First-principles data

Compound, Symmetry, System, Functional, Result
ZrTiSn2S8, -, "sheet, +3% biaxial strain in its plane", GGA-PBEsol, electron affinity 5.88 eV
Ge4SSe3, Pm, -2% biaxial strain in the (001) plane, rev-vdW-DF2, mean electron effective mass 0.21 m_e
Pb₆OSe₅, C2/m, -, DFT-LDA, volume 25.7 Å³/atom
ordered Ge₀.₈₇₅Sn₀.₁₂₅, Pmn2₁, -, GFN1-xTB (tight binding), shear modulus (Hill average) 28.26 GPa; Young's modulus (Hill average) 74.41 GPa; Poisson's ratio (Hill average) 0.317; Vickers hardness (empirical estimate) 4.267 GPa; longitudinal speed of sound in a polycrystal 4.513 km/s; transverse speed of sound in a polycrystal 2.338 km/s